First-principles data

DFT-r2SCAN run on (101) CoIr surface (space group Pmma, No. 51) finished: surface formation energy = 2.5 J/m^2
r²SCAN+rVV10 run on Y4In2O (space group P21/m), (010) surface finished: surface formation energy = 1.2 J/m^2
DFT-r2SCAN run on Mn3Fe (space group Immm), (114) surface finished: surface formation energy = 2.2 J/m^2
DFT-r2SCAN run on (110) Ta₄NiB surface (space group P4/nbm, No. 125), no spin finished: surface formation energy = 3.2 J/m^2
DFT-r2SCAN run on (130) CuCdAlS₃ surface (space group C222₁, No. 20) finished: surface formation energy = 0.6 J/m^2
DFT-r2SCAN run on (110) Al₂SnTe surface (space group I4̄2d, No. 122) finished: surface formation energy = 0.6 J/m^2
DFT-r2SCAN run on Nb4V2Si5 (space group Ibam), (121) surface finished: surface formation energy = 2.4 J/m^2
DFT-r2SCAN run on (102) chalcopyrite AgAlSe₂ surface finished: surface formation energy = 0.5 J/m^2
DFT-r2SCAN run on (101̄4) MgHgTe₂ surface (space group R3m, No. 160) finished: surface formation energy = 0.3 J/m^2
DFT-r2SCAN run on (210) ZnGaGeAs₃ surface (space group P222₁, No. 17) finished: surface formation energy = 0.8 J/m^2
DFT-r2SCAN run on RbScO2 (space group P63/mmc), (21-30) surface finished: surface formation energy = 0.7 J/m^2
r²SCAN+rVV10 run on (101) In₂GeS surface (space group I4̄2d, No. 122) finished: surface formation energy = 0.7 J/m^2
r²SCAN+rVV10 run on (101̄2) hcp Tl surface finished: surface formation energy = 0.5 J/m^2; vs measured: Tl (phase not stated): mean surface energy = 0.56 J/m² (553 K)
r²SCAN+rVV10 run on (001) Hg₂SiS₄ surface (space group I4̄, No. 82) (remark: may be polar) finished: surface formation energy = 0.9 J/m^2
DFT-r2SCAN run on (201̄) Ni₃Sn₄ surface (space group C2/m, No. 12), no spin finished: surface formation energy = 1.0 J/m^2
DFT-r2SCAN run on (101̄0) Ti₂CuN surface (space group P6₃/mmc, No. 194) finished: surface formation energy = 1.8 J/m^2